First-principles data

Compound	Case	Theory	Wiberg bond order (WBO) of the zirconium–nitrogen bond to the leaving group	IAO charge on the central Zr atom [e]	Intrinsic atomic orbital (IAO) charge of the departing nitrogen [e]
first intermediate in the aqueous cleavage of the Zr-N bond of ZrF3-NH2 (a cluster model of the oxidised surface of a nitride of Zr) by H2O2 (keeping its O-O bond)	3 further explicit waters, etchant at 1 mol/L, a path on which the metal first binds the new group; at this point: with the bond whole and a new group other than water on the metal	ωB97M-V/SMD//B3LYP-D4	0.34	1.81	-0.81